formula; symmetry; system; theory; result
(10-10) rhombohedral SrNiCu₂Ga₄ surface; R-3m, no. 166; film 3.6 angstroms in thickness; r²SCAN; near-Fermi-level density of states (DOS, window half-width ≈ 0.2 eV) 0.431 states/eV per atom
monoclinic NbSnTe₃Se; Pm, no. 6; -; r2SCAN+D3(BJ); "lattice parameter a 6.480 Å; lattice constant b 3.750 Å; c 7.237 Å; theoretical density 6.361 g cm⁻³; average nearest-neighbor distance 2.721 Å; average distance from Te to the nearest atom 2.826 Å"
monoclinic Ge₂Si₃C₂; Cm, no. 8; -; LDA; near-Fermi-level density of states (DOS, window half-width ≈ 0.4 eV) 0.142 states/eV per atom
orthorhombic AgCu₂Al; Pmmn, no. 59; -; GGA-PBEsol; lowest Γ-point phonon frequency excluding acoustic modes (imaginary reported as negative) 100.3 cm-1